Al–Sb pair (neutral atoms, isolated), lowest electronic state found, the interaction energy over the bare nuclei's repulsion
functional: scalar-relativistic r2SCAN
remark: not checked against measurements
screening function (1.2 Å apart): 0.00597
screening function (1.3 Å apart): 0.00437
screening function (1.4 Å apart): 0.00318
screening function (1.5 Å apart): 0.00227
screening function (1.6 Å apart): 0.00155
screening function (1.8 Å apart): 0.000578